Task: estimate the r2SCAN on HSE06 geometries result for Pt incorporated on the Al sublattice (Pt$_{\mathrm{Al}}$) in aluminum nitride (charge 0, spin 3/2, about C3v symmetry, nucleus: Al with 4 N at 1.88 to 1.89 Å, 3.14 Å from the atom with the most spin, mean of 3 alike).
Answer: e²qQ/h of ²⁷Al 2.35 MHz and N↑ − N↓ in the atom's Voronoi cell 0.008 electrons

Task: estimate the PBEsol on HSE06 geometries result for C incorporated on the O sublattice next to C incorporated on the O sublattice (C$_{\mathrm{O}}$–C$_{\mathrm{O}}$) in alpha-alumina (space group R$\bar{3}$c) (charge 0, spin 1, about C1 symmetry, nucleus: Al with 5 O at 1.86 to 2.02 Å and 1 C at 2.05 Å, 2.95 Å from the atom with the most spin).
Answer: e²qQ/h of ²⁷Al -4.88 MHz and N↑ − N↓ in the atom's Voronoi cell 0.080 electrons